| Crystal | Case | Functional | Remark | Isotropic ⁶⁹Ga hyperfine coupling a [MHz] | Axial ⁶⁹Ga hyperfine coupling b (A∥ = a + 2b) [MHz] |
|---|---|---|---|---|---|
| wurtzite GaN | complex of Ca substituting for Ga and Fe substituting for Ga, charge 0, spin 2, about Cs symmetry, nucleus: Ga with 4 N at 1.94 to 1.98 Å, 3.17 Å from the atom with the most spin | HSE06 | the isotropic part lacks core polarization | 9.48 | 1.18 |